[hybrid DFT (HSE06)] KLi₂Sb (potassium lithium antimonide), thin (010)-oriented layer, thickness ≈ 14 Å, indices referred to the ordered cell, In substituted for the outermost Li: theoretical minimum direct band gap = 1.593 eV
[PET-MAD-S 1.6+D3(BJ) (machine-learned potential)] AlIn₅Ga₂Te₂Se₆ [Pm, #6]: heat of formation = -0.60 eV/atom
[MACE-MPA-0 (machine-learned potential)] Sr₄RhAg₂ intermetallic [C2/m, #12]: bulk modulus K = 24 GPa
[PET-OMat-S (machine-learned potential)] Hf₃Ir₂CuAl₃ intermetallic [P6̄2m, #189], (101̄0)-oriented surface, 6.2 Å slab: γ_surf = 2.02 J m⁻²
[r2SCAN+rVV10] CrRh2Sn [I4/mmm], neutral Rh-on-Sn antisite, 32-atom cell: spin polarization near the Fermi level = -8.82 %, net spin magnetic moment per cell = 2.106 μB, largest local magnetic moment (spin contribution) = 3.277 μB
[DFT (r2SCAN)] Pd₃S₂ (palladium sulfide) [R32, #155]: a-axis lattice constant = 6.173 Å, lattice constant c = 7.809 Å, ρ = 7.412 g/cm^3, avg. NN distance r_NN = 2.435 Å, closest atom–atom distance = 2.435 Å
[PBEsol+DMFT] MoVSe₂Te₂ [P6̄m2, #187], gallium-for-vanadium substitution (Ga_V), 1 out of 4: largest long-lived d-shell local moment in the paramagnetic state = 0.990 μB, largest instantaneous d-shell magnetic moment = 1.990 μB
[hybrid DFT (HSE06)] Ca₂MgO₃ (calcium magnesium oxide) [P3̄m1, #164], (112̄0)-oriented surface, 6.5 Å slab: theoretical band-gap energy = 3.56 eV
[DFT (r2SCAN)] BaSrHf2O6 [Pm]: CBM effective mass = 0.55 m_0
[DFT (r2SCAN)] Nb4InC2O [P-6m2], neutral Nb vacancy (6-fold site), 32-atom cell (remark: doubtful: the average over energy may be far from the value at the Fermi level itself, and can even change the other way): electronic DOS in a window of about ±0.4 eV centered on the Fermi energy = 0.384 states/eV per atom
[WC] Cu₄In₄SeS₇ [Imm2, #44] (remark: doubtful: it includes the strain energy of another functional's geometry): heat of formation = -0.48 eV/atom
[WC] FeAl6Ge2 [P-62m], (10-10) surface, 17.5 Å film: electronic DOS in a window of about ±0.2 eV centered on the Fermi energy = 0.268 states/eV per atom
[r2SCAN+SOC] Ba6PdAu2Ag [R3], neutral Pd-on-Au antisite (7-fold site), 30-atom cell, from the pure elements (remark: doubtful: it includes the strain energy of another functional's geometry): formation enthalpy = 0.44 eV
[DFT (r2SCAN)] Ca₂Rh₄AlSi₃ (calcium rhodium aluminum silicide) [C222, #21], antimony-for-silicon substitution (Sb_Si) (4-fold site), 1 out of 9: electronic DOS in a window of about ±0.4 eV centered on the Fermi energy = 0.410 states/eV per atom
[SCAN+rVV10] Pd₁₁In₅ intermetallic [P2/m, #10], neutral palladium vacancy (V_Pd) (site 6 of 7), supercell of 32 atoms, under indium-rich conditions (remark: doubtful: it includes the strain energy of another functional's geometry): formation enthalpy = 0.64 eV
[DFT-PBEsol] Eu [P63/mmc], (10-11) surface, 11.6 Å film: vacuum work function = 2.76 eV; vs experimental value: Eu (bcc, Im-3m): work function 2.5 eV
[mTASK] MgScHfFe intermetallic [P4mm, #99], (110)-oriented surface, 8.6 Å slab: vacuum work function = 3.37 eV
[r2SCAN+SOC] W₂RuIr₄Cu intermetallic [P3m1, #156], (112̄0)-oriented surface, 5.5 Å slab: vacuum work function = 4.72 eV
[DFT (r2SCAN)] Ba₂SrAl₂SnO₉ [P3̄m1, #164]: heat of formation = -2.70 eV/atom
[SevenNet-0 (machine-learned potential)] Hf2Ta6SiGe3 [C2]: bulk modulus K = 191 GPa
[DFT (r2SCAN)] AgCuSn intermetallic [F4̄3m, #216], (110)-oriented surface, 6.4 Å slab (remark: doubtful): electronic DOS in a window of about ±0.2 eV centered on the Fermi energy = 0.420 states/eV per atom
[DFT (LDA)] Ru₂CoAl₃ intermetallic [P4/nmm, #129], neutral antisite aluminum on the ruthenium sublattice (Al_Ru) (site 2 of 2), cell size N_atoms = 24: electronic DOS in a window of about ±0.4 eV centered on the Fermi energy = 0.407 states/eV per atom
[r2SCAN+D3(BJ)-ATM] HfZr₂B₆ (hafnium zirconium boride) [P6/mmm, #191], titanium-for-zirconium substitution (Ti_Zr), 1 out of 12: electronic DOS in a window of about ±0.4 eV centered on the Fermi energy = 0.096 states/eV per atom
[hybrid DFT (HSE06)] Rh3In4 [R-3m], (0001) surface, 7.2 Å film: vacuum work function = 4.06 eV